Simulation summary

PBEsol gives Cd₃MgS₄ (R-3m, #166) a bulk elastic modulus of 83 GPa.